Computed values

* amorphous In-Ga-Zn oxide (In:Ga:Zn = 5:1:6), O atom (bonded to 2 In and 2 Zn; 3.56 Å from the defect) at an O vacancy holding one H (charge +1; as H on metal; the missing O was bonded to 2 In and 2 Zn; nearest metals Zn at 2.0 Å, In at 2.3 Å, Zn at 2.4 Å, In at 2.5 Å and Zn at 2.9 Å): HSE06 on r2SCAN geometries (remark: such values missed their lab check; a learned potential made the glass) ¹⁷O quadrupole coupling constant (C_Q) 3.87 MHz
* bond-breaking step CH$_3$CH$_2$I* → CH$_2$CH$_2$I* + hydrogen adatom on ruthenium (0001) with a preadsorbed CH$_3$ density of 5.9 nm⁻², supercell area of 1.02 nm²: harmonic transition-state theory on rev-vdW-DF2 (remark: this method missed its lab check on clean surfaces' barriers; the saddle is mainly another motion than the bond's breaking; further bonds break past the saddle) decadic logarithm of the forward rate coefficient in s⁻¹ at 200 °C 11.1, decadic logarithm of the forward rate coefficient in s⁻¹ at 300 °C 11.2, decadic logarithm of the forward rate coefficient in s⁻¹ at 400 °C 11.3
* interstitial H in amorphous In-Ga-Zn oxide (In:Ga:Zn = 1:3:6), 32 sampled sites that can trap electrons, Fermi level at the conduction band minimum: r2SCAN (remark: a learned potential made the glass) proportion of sites with equilibrium charge state +1 100 %
* amorphous-phase InGaZnO$_4$, Ga atom (bonded to 4 O at 1.81 to 1.91 Å), quenched sample no. 3, free of defects: r2SCAN (remark: such values missed their lab check; a learned potential made the glass) ⁷¹Ga quadrupole coupling C_Q (eQV_zz/h) 21.0 MHz, electric field gradient asymmetry parameter 0.61
* rearranged amorphous SiO$_2$ with free OH groups after adsorption of 5.5 HF/nm², removal of one surface atom as SiF4(g), 1.45 nm² supercell: rev-vdW-DF2//r2SCAN+rVV10 (remark: not checked against measurements; a rebuilt layer, which a real surface needn't reach; an upper bound; one patch of a glass that a learned potential made) lowest-energy removal cost among the sites examined, any ligands taken off the surface 0.79 eV
* ZrPtGa (No. 190), at the r2SCAN equilibrium geometry: LAK G/A (ballistic) across (0001) 0.309 ×10¹⁵ S/m², G/A (ballistic) across (10-10) 0.117 ×10¹⁵ S/m², G/A (ballistic) across (11-20) 0.120 ×10¹⁵ S/m², G/A (ballistic) across (10-11) 0.215 ×10¹⁵ S/m²
* Si(110) with top-site H termination (one H per top Si atom) and 4.8 F per nm² substituted for H, reaction H(surface) + 1/2 F2(g) → F(surface) + 1/2 H2(g), 1.25 nm² supercell: rev-vdW-DF2//r2SCAN+rVV10 (remark: r2SCAN+rVV10 missed its lab check on metals) ΔE$_r$ averaged over coverage from 0 to this value -3.68 eV
* reaction H2* → 2 H* on Mo(110) precovered with 2.3 PhEt per nm², 1.75 nm² cell, PhEt: ethylbenzene: harmonic transition-state theory on optB88-vdW//rev-vdW-DF2 (remark: the same calculation in rev-vdW-DF2 missed its lab check on clean surfaces' barriers) common logarithm of the rate constant of the back reaction in s⁻¹ per site, at 300 °C and unit coverages 5.2, log10(s$_r$) at 300 °C, with s$_r$ the reactive sticking coefficient without blocking by the layer 0.0
* (010)-oriented 180° domain boundary in polar orthorhombic Hf$_{0.625}$Zr$_{0.375}$O$_2$, space group Pca2_1, tetragonal mode changing sign across the wall, no offset between polar layers, locally Pbca, one random occupation of a 168-site cell: r2SCAN+rVV10 (remark: not checked against measurements) domain wall energy density -34 mJ/m², mean barrier for the wall to move one step, held flat (with oxygen staying in its cation tetrahedron) 612 mJ/m²
* monoclinic HfO$_2$ (No. 14), niobium–vacancy defect pair ($\mathrm{Nb_{Hf}}$–$\mathrm{V_{O}}$), at the O site with 3 Hf neighbors (average distance 2.08 Å), spin moment 1 μB in the +2 charge state and 0 μB in the +1 charge state: DD-r2SCAN (remark: a lower electronic state was found; such values missed their lab check) reorganisation energy λ for q = +2, starting at the q = +1 equilibrium geometry 1.05 eV, electron–phonon coupling strength (Huang–Rhys factor) in charge state +2, from the geometry of charge state +1 39, ħΩ (charge +2, +2/+1 configuration coordinate) 22 meV, reorganisation energy λ for q = +1, starting at the q = +2 equilibrium geometry 1.07 eV, electron–phonon coupling strength (Huang–Rhys factor) in charge state +1, from the geometry of charge state +2 37, ħΩ (charge +1, +2/+1 configuration coordinate) 23 meV
* reaction TiF* + H* → Ti* + HF* on Si/Ti-terminated C54-TiSi2(131) (axes a < b < c): rev-vdW-DF2 (remark: this method missed its lab check; only an estimate, as no saddle converged) E$_a$ relative to separately adsorbed reactants 1.96 eV
* alpha-Al$_2$O$_3$ (No. 167), antimony at the aluminum position, charge -1, spin 1/2, about C3 symmetry, nucleus: Al with 6 O at 1.88 to 2.00 Å, 3.17 Å from the atom with the most spin: r2SCAN on HSE06 geometries (remark: the isotropic part lacks core polarization) isotropic ²⁷Al HFCC -4.54 MHz, ²⁷Al anisotropic hyperfine constant b (A∥ = a + 2b) 1.76 MHz
* aqueous cleavage of the Hf-O bond of Hf(OH)3-OZr(OH)3 (a cluster model of doped or mixed HfO2) by acid hydrolysis with H3O⁺, microsolvated by 3 additional H2O, c(etchant) = 1 mol/L, bond hydrolysis: PBE0-D3(BJ)/SMD//B3LYP-D4 (remark: this method missed its lab check; the change with temperature is unreliable; the metal has fewer neighbors than in many solids, so may react far more easily than its film; the metal may hold too few waters; ωB97M-V's barriers on metals are below measured ones; forms with a further bridge, which can be much lower, were left out) log10 k (Eyring, per bond, k in s⁻¹, 80 °C, 1 M etchant) 5.5, log10 k (Eyring, per bond, k in s⁻¹, 160 °C, 1 M etchant) 6.7
* 180° domain wall on the (11-20) plane in wurtzite Al$_{0.750}$Gd$_{0.250}$N, {11-20} inversion domain boundary, 240 sites, one random draw of the alloy disorder: LDA on r2SCAN+rVV10 geometries (remark: not checked against measurements) domain wall energy density 235 mJ/m², mean ΔE$_{DW}$,mig (flat wall, single step) 176 mJ/m²
* SiGe (F-43m) with B on 1.56% of the Ge sites (3.7×10²⁰ cm⁻³), ordered alloy, periodic array of neutral dopants, at the undoped r2SCAN lattice: r2SCAN (remark: not checked against measurements) SOC correction to E$_V$ − E$_F$ in a rigid-band model of the pristine host at equal hole density 0.053 eV
* isolated neutral N–Se diatomic system, most stable electronic state found: scalar-relativistic r2SCAN E$_{HOMO}$ at R = 0.9 Å -3.11 eV, E$_{HOMO}$ at R = 1 Å -3.19 eV, E$_{HOMO}$ at R = 1.1 Å -3.40 eV, E$_{HOMO}$ at R = 1.2 Å -3.70 eV, E$_{HOMO}$ at R = 1.3 Å -4.04 eV, E$_{HOMO}$ at R = 1.4 Å -4.42 eV